DFT results

Within r2SCAN, V_O× in orthorhombic CaPtSiO5 in P2_12_12_1 is found to have a M_tot(with vacancy) − M_tot(pristine) of 0.00 μB.
V_S× in trigonal Ca7Cd2Se3S6 in P-3m1 was studied in r²SCAN+rVV10, where its M_tot(with vacancy) − M_tot(pristine) equals 0.00 μB.
Within r2SCAN, V_Ga× in monoclinic ordered LiGa0.25Al0.75O2 in C2 is found to have a M_tot(with vacancy) − M_tot(pristine) of 1 μB.
Within r2SCAN, V_Nb× in rhombohedral LuSn2NbO6 in R3 (remark: unsure) is found to have a M_tot(with vacancy) − M_tot(pristine) of 0.00 μB.
Within r2SCAN, a neutral O vacancy in Pb3Zr2TiO9 in P3m1 is found to have a M_tot(with vacancy) − M_tot(pristine) of 0.00 μB.
V_Co× in orthorhombic WCoIr2 in Cmcm was studied in r2SCAN, where its M_tot(with vacancy) − M_tot(pristine) equals 2.51 μB.
V_W× in monoclinic CsWS3 in C2/m was studied in r²SCAN+rVV10, where its M_tot(with vacancy) − M_tot(pristine) equals 0.00 μB.
Within r²SCAN+rVV10, a neutral Cd vacancy in BaCd4Al12Se9S12 in Cm is found to have a M_tot(with vacancy) − M_tot(pristine) of 0.00 μB.
A neutral N vacancy in Hf8N5 in P-4m2 was studied in r2SCAN, where its M_tot(with vacancy) − M_tot(pristine) equals 0.00 μB.
A neutral Nb vacancy in Li3Mg2NbO6 in Fddd was studied in r2SCAN, where its M_tot(with vacancy) − M_tot(pristine) equals 1 μB.
V_Se× in orthorhombic ordered W0.5Mo0.5Se2 in Pmma was studied in HSE06+D3, where its M_tot(with vacancy) − M_tot(pristine) equals 0.00 μB.
V_N× in triclinic Lu7ScHf6N14 in P1 was studied in r2SCAN, where its M_tot(with vacancy) − M_tot(pristine) equals 0.00 μB.
Within r2SCAN, V_Fe× in tetragonal Fe4Ni5Al10 in P4/m is found to have a M_tot(with vacancy) − M_tot(pristine) of 1.57 μB.
A neutral Ho vacancy in HoIrSi in Pnma was studied in r2SCAN (remark: 4f moments left out), where its M_tot(with vacancy) − M_tot(pristine) equals 0.00 μB.
Within r2SCAN, V_O× in anti-ThCr2Si2-type Gd2BiO2 is found to have a M_tot(with vacancy) − M_tot(pristine) of 0.00 μB.
Within r2SCAN, a neutral O vacancy in LiZnVO4 in R3 is found to have a M_tot(with vacancy) − M_tot(pristine) of 0.00 μB.